First-principles data

With r2SCAN meta-GGA, we obtain for Na5Cu3(PO4)4 (P-1) a theoretical band gap of 0.0 eV.